Simulation summary

According to r²SCAN+rVV10, LiAgOsBr6 (P-31c) has an electron band mass of 5.00 m_e.
At the DFT-r2SCAN level, Ba₂NbO₉P₂F (P2₁) shows an electron band mass of 3.00 m_e.
According to r²SCAN+rVV10, Bi₂NdTl₃S₆ (C2/m) has an electron band mass of 0.26 m_e.
At the DFT-r2SCAN level, Cr₂Na₃SbS₆ (C2/m) shows an electron band mass of 1.60 m_e.
According to DFT-r2SCAN, LiK₂AsO₄ (C2/m) has an electron band mass of 0.52 m_e.
According to r²SCAN+rVV10, FeBa₂Se₃ (Pnma) has an electron band mass of 15.00 m_e.
According to DFT-r2SCAN, IrK₄O₄ (C2/m) has an electron band mass of 21.00 m_e.
According to r²SCAN+rVV10, K₃SiSe₃ (C2/m) has an electron band mass of 0.60 m_e.
At the DFT-r2SCAN level, KReF5 (C2/c) shows an electron band mass of 1.70 m_e.
At the DFT-r2SCAN level, NbTa₂O₆ (P4₂/mnm) shows an electron band mass of 1.40 m_e.
According to DFT-r2SCAN, RuNaF₆ (R3̄) has an electron band mass of 47.00 m_e.
According to r²SCAN+rVV10, C₄H₁₆Cl₂N₂O₁₀ (P2₁/c) has an electron band mass of 0.85 m_e.
At the r²SCAN+rVV10 level, Se (selenium) (P3₂21) shows an electron band mass of 0.48 m_e.
According to r²SCAN+rVV10, Ba₃Te₂F₂ (C2/m) has an electron band mass of 0.47 m_e.
According to r²SCAN+U, MgMnO2 (P21/m) has an electron band mass of 0.35 m_e.
According to DFT-r2SCAN, Sn₂Ca₅N₆ (C2/m) has an electron band mass of 0.32 m_e.